Computed values

[r2SCAN meta-GGA] RhAsTe (space group P213), on the lattice of RhAsSe: mean distance to the closest neighbouring atom = 2.460 Å, mean distance between the tellurium site and the 4 closest atoms = 2.542 Å
[r2SCAN meta-GGA] MgHf2Ir3 (space group P4/mmm, No. 123), using the MgNb2Ir3 cell parameters: mean distance to the closest neighbouring atom = 2.735 Å, mean distance between the hafnium site and the 12 closest atoms = 2.829 Å
[r²SCAN+D3(BJ)] 2H-TaS2, uniaxially strained by +3% along [1-100], zero transverse strain: mean distance to the closest neighbouring atom = 2.472 Å, min. S–1NN distance = 2.472 Å, longest S–neighbour distance in the first coordination sphere = 2.494 Å
[r2SCAN meta-GGA] BaPdLiGa (space group R3m, No. 160), using the BaPdCuGa cell parameters: mean distance to the closest neighbouring atom = 2.693 Å, mean distance between the lithium site and the 6 closest atoms = 2.623 Å
[r2SCAN meta-GGA] Rh4AgLi (space group Pmmm, No. 47), +3.6% shear, axes [010] and [001]: mean distance to the closest neighbouring atom = 2.527 Å, min. Li–1NN distance = 2.451 Å, longest Li–neighbour distance in the first coordination sphere = 2.722 Å
[r2SCAN meta-GGA] La2SSeH2 (space group P-3m1, No. 164), using the Y2SSeH2 cell parameters: mean distance to the closest neighbouring atom = 2.433 Å, mean distance between the lanthanum site and the 3 closest atoms = 2.196 Å
[r2SCAN meta-GGA] Ag2PbSeTe2 (space group Cmc21), on the lattice of Ag2SnSeTe2: mean distance to the closest neighbouring atom = 2.678 Å, mean distance between the lead site and the 4 closest atoms = 2.800 Å
[r2SCAN meta-GGA] V2Fe (space group P-3m1, No. 164), using the V2Ru cell parameters: mean distance to the closest neighbouring atom = 2.550 Å, mean distance between the iron site and the 8 closest atoms = 2.578 Å
[r2SCAN meta-GGA] SrMg2N2 (space group P-3m1, No. 164), (0001) biaxial strain, ε∥ = +2%, ε⊥ = 0: mean distance to the closest neighbouring atom = 2.315 Å, min. N–1NN distance = 2.199 Å, longest N–neighbour distance in the first coordination sphere = 2.206 Å
[r2SCAN meta-GGA] LaLuSi2O7 (space group C2, No. 5), using the YLuSi2O7 cell parameters: mean distance to the closest neighbouring atom = 1.725 Å, mean distance between the lanthanum site and the 6 closest atoms = 2.395 Å
[r2SCAN meta-GGA] SrCaAu2Ga2 (space group P-3m1), +1.5% uniaxial strain along [1-100], other dimensions held: mean distance to the closest neighbouring atom = 2.860 Å, min. Au–1NN distance = 2.652 Å, longest Au–neighbour distance in the first coordination sphere = 2.679 Å
[r2SCAN meta-GGA] Sn5GeSi3C3 (space group Cm, No. 8), (010) biaxial strain, ε∥ = +2%, ε⊥ = 0: mean distance to the closest neighbouring atom = 2.254 Å, min. Si–1NN distance = 2.351 Å, longest Si–neighbour distance in the first coordination sphere = 2.671 Å